Calculations on ErTm$_5$N$_6$ (C2/m) with DFT-HSE06 (remark: 4f levels left out) yield a theoretical E$_g$ of 0.99 eV.